Computed values

DFT-PBEsol run on F₁₁NaVZr₂ in C2/m, Mo substituting for vanadium, 1 in every 4 substituted finished: M_tot per cell = 11 Bohr magnetons, highest spin moment of any atom = 2.287 Bohr magnetons
DFT-r2SCAN run on YHfCo4 in F-43m, neutral Hf-on-Y antisite, 24-atom cell, from the pure elements finished: formation enthalpy = -0.82 eV
HSE06+D3(BJ) run on CdO₄SnZn₂ in Pm, neutral Cd on the Zn site (site 2 of 2), 32-atom supercell, referenced to the pure elements (remark: doubtful: it includes the strain energy of another functional's geometry) finished: formation enthalpy = 1.11 eV
optB88-vdW run on In₂Sb₄Se₄Te₅, 2D sheet (remark: doubtful) finished: IP = 5.24 eV
DFT-HSE06 run on AlS₁₀Te₆Zn₁₅ in P1 finished: calculated maximum gap around the Fermi energy = 1.714 eV, calculated gap between the highest occupied and lowest unoccupied levels = 0.000 eV
DFT-HSE06 run on Cs₂CuRb₃Sb₂ in R3m finished: density = 4.071 g/cm³, average nearest-neighbor distance ⟨dNN⟩ = 3.310 Å, lattice parameter a = 6.321 Å, cell length c = 29.33 Å, mean Cs–neighbor distance (8 nearest neighbors) = 3.940 Å, mean Rb–neighbor distance (8 nearest neighbors) = 3.900 Å
DFT-HSE06 run on HT-GePtTi, (001) surface plane, film 7.5 angstroms in thickness finished: calculated bandgap energy = 0.00 eV
GAM run on Au₃Bi₂FrK₂ in R3̄m finished: B0 = 14 GPa